Benchmark for TbIr2Ge2 (P4/nmm)

Lattice constant c: expt.: 10.222 Å | calculated: DFT-PBEsol 10.06 Å
Lattice constant a: expt.: 4.144 Å | calculated: DFT-PBEsol 4.171 Å